The F(O)–Vac(O) center in monoclinic hafnium oxide (space group P21/c, #14) (on O bonded to 4 Hf at 2.20 Å on average and O bonded to 3 Hf at 2.08 Å on average, magnetization 0 μB per cell at charge -1 and 1 μB per cell at charge -2) was studied in DD-r2SCAN + one-dimensional multiphonon theory with HSE06 coupling (remark: a lower electronic state was found; from an extrapolated curve; such values missed their lab check badly, and real capture can be far faster), where its σn (direct multiphonon, 300 K, q = -1) equals 4.8e-16 cm². Within r2SCAN + one-dimensional multiphonon theory with HSE06 coupling, the Ta(Si) defect in 4H-silicon carbide (space group P63mc, #186) (at the k site of Si, total magnetic moment 0 μ_B for q = +1 and 1 μ_B for q = 0) (remark: from an extrapolated curve; other routes probably dominate; depends on where the coupling is taken; such values missed their lab check badly, and real capture can be far faster) is found to have a σn (direct multiphonon, 300 K, q = +1) of 1.2e-16 cm². Within r2SCAN + one-dimensional multiphonon theory with HSE06 coupling, Sb on Si's site in beta-Si3N4 (space group P63/m) (net spin 1 μB at charge 0 and 0 μB at charge -1, in a metastable form at charge -1) (remark: one charge is never the lowest (negative U); depends on where the coupling is taken; such values missed their lab check badly, and real capture can be far faster) is found to have a σn (direct multiphonon, 300 K, q = 0) of 1.4e-15 cm². Within HISS + one-dimensional multiphonon theory with HSE06 coupling, the Pd(Ga) defect in hexagonal gallium nitride (net spin moment: 2 μB for charge +1, 3 μB for charge 0) (remark: such values missed their lab check badly, and real capture can be far faster) is found to have a direct NMP hole capture cross section, 300 K, charge state 0 of 1.4e-16 cm². The S(Si)–H(i) center in c-silicon (net spin moment: 0 μB for charge +1, 1 μB for charge 0) was studied in DD-r2SCAN + one-dimensional multiphonon theory with HSE06 coupling (remark: depends on the cell's size; from an extrapolated curve; near or past the s-wave limit, so it only shows fast capture; such values missed their lab check badly, and real capture can be far faster), where its σn (direct multiphonon, 300 K, q = +1) equals 1.2e-13 cm². The Vac(Ga)–Vac(O) center in monoclinic IGZO (space group P2/m, #10) (cation-ordered structure, O site coordinated by 2 Ga + 2 Zn (mean distance 1.99 Å), total magnetic moment 1 μB for q = 0 and 0 μB for q = -1) was studied in DD-r2SCAN + one-dimensional multiphonon theory with HSE06 coupling (remark: from an extrapolated curve; near or past the s-wave limit, so it only shows fast capture; depends on where the coupling is taken; such values missed their lab check badly, and real capture can be far faster), where its direct NMP hole capture cross section, 300 K, charge state -1 equals 1.5e-15 cm².